Simulation summary

| Formula | Case | Theory | net atomic charge of Ba from Bader analysis, defect charge state +1 [e] | net atomic charge of Ba from Bader analysis, defect charge state 0 [e] | net atomic charge of Ba from Bader analysis, defect charge state -1 [e] |
|---|---|---|---|---|---|
| B3 aluminium antimonide | Ba dopant on an Al site | r2SCAN+rVV10 | 1.24 | 1.23 | 1.22 |